AgPt2Ru3 in Cm, (001) biaxial strain, ε = -1% | DFT-r2SCAN | distance from platinum to the furthest atom in its first coordination sphere: 2.844 Å | lattice strain perpendicular to the (001) planes: 0.757 %
PtSi4 in Ccce, pressurized to 7.5 GPa | DFT-r2SCAN | distance from platinum to the furthest atom in its first coordination sphere: 2.476 Å | ΔV/V0: -4.574 %
Pt3V2 in Immm, pressurized to 1.5 GPa | DFT-r2SCAN | distance from platinum to the furthest atom in its first coordination sphere: 2.792 Å | ΔV/V0: -0.569 %
Cu4Ag3Pt in Pmm2, (010) biaxial strain, ε = -0.75% | DFT-r2SCAN | distance from platinum to the furthest atom in its first coordination sphere: 2.843 Å | lattice strain perpendicular to the (010) planes: 0.930 %
Ni9PtFe2 in Cmmm, ε_[001] = +3%, uniaxial | DFT-PBEsol | distance from platinum to the furthest atom in its first coordination sphere: 2.553 Å | avg. transverse strain εT: -1.067 %
Pt3NiZr4Ge4 in Pm, ε_[010] = -1.5%, uniaxial | DFT-r2SCAN | distance from platinum to the furthest atom in its first coordination sphere: 3.212 Å | avg. transverse strain εT: 0.485 %
TiWPt2Al4 in Pmm2, -2% biaxial strain in the (001) plane | DFT-r2SCAN | distance from platinum to the furthest atom in its first coordination sphere: 2.879 Å | lattice strain perpendicular to the (001) planes: 1.755 %
V3RhPt4 in Amm2, at 8 GPa | DFT-r2SCAN | distance from platinum to the furthest atom in its first coordination sphere: 2.778 Å | ΔV/V0: -2.770 %
Ni3Pt2CoFe2 in Pmmm, ε_[100] = -2.25%, uniaxial | DFT-PBEsol | distance from platinum to the furthest atom in its first coordination sphere: 2.605 Å | avg. transverse strain εT: 0.831 %
CrPt4 in P-1, -2.4% biaxial strain in the (100) plane | DFT-PBEsol | distance from platinum to the furthest atom in its first coordination sphere: 2.831 Å | lattice strain perpendicular to the (100) planes: 2.590 %
Hf2Pt3Cu3 in Pmmm, at 6 GPa | DFT-r2SCAN | distance from platinum to the furthest atom in its first coordination sphere: 2.793 Å | ΔV/V0: -2.860 %
CsRbK2Pt2Te4 in C2, +0.5% biaxial strain in the (010) plane | DFT-HSE06 | distance from platinum to the furthest atom in its first coordination sphere: 2.661 Å | lattice strain perpendicular to the (010) planes: -0.252 %
Cu5PtNi5W in Cm, pressurized to 2.5 GPa | DFT-r2SCAN | distance from platinum to the furthest atom in its first coordination sphere: 2.626 Å | ΔV/V0: -1.165 %